DFT results

r2SCAN+rVV10 predicts that a C atom (in CH3; bonded to 3 H, and to Si of the surface) of reacted AlMe3 (split into C2H6AlCl (with Cl from the slab, with no bond to the surface) and CH3 (on Si)) on chlorine-terminated (101) surface of α-cristobalite SiO2 with 4.9 Cl atoms/nm² (coverage = 0.61/nm2) (remark: other products may be lower) has a C-H bond distance of 1.09 Å, an adsorbate–surface C–Si bond length of 1.83 Å and a z − z(top heavy atom of the adsorbate-free surface) of -0.6 Å.
r2SCAN+rVV10 predicts that a C atom (in C11H24N3Zr; bonded to H, 2 C and Zr; one of 5 alike) of reacted ZrCp(NMe2)3 (turned into C11H24N3Zr (with H from the slab, on O)) on β-Si3N4(0001) with 6.0 OH and 6.0 NH per nm² (coverage 0.67 per nm²) (remark: the surface is metastable, as it has a lower form; other products may be lower) has a C-H bond distance of 1.08 Å, a d_min(C–C) of 1.41 Å, a maximum C–C bond length of 1.42 Å, a C-Zr bond distance of 2.52 Å and a z − z(top heavy atom of the adsorbate-free surface) of 4.0 Å.
r2SCAN+rVV10 gives a C atom (bonded to 2 H, O and C; C-O 1.44 Å, C-C 1.51 Å; one of 2 alike) of intact adsorbed Si(OEt)4 on Mo(110)-(2×1) with 0.5 ML of O in threefold hollow sites (coverage = 0.89/nm2) (remark: at best metastable, as a reacted form is lower) a C-H bond distance of 1.09 Å and a z − z(top heavy atom of the adsorbate-free surface) of 3.1 Å.
r2SCAN+rVV10 predicts that a C atom (bonded to H and 2 C, and to Ga of the surface) of intact adsorbed MgCp2 on bare GaAs(110) (coverage 0.74 per nm²) (remark: partly dissociated, with a bond stretched by over 18%) has a C-H bond distance of 1.09 Å, an interatomic distance between bonded C atoms of 1.44 Å, an adsorbate–surface C–Ga bond length of 2.18 Å and a z − z(top heavy atom of the adsorbate-free surface) of 1.6 Å.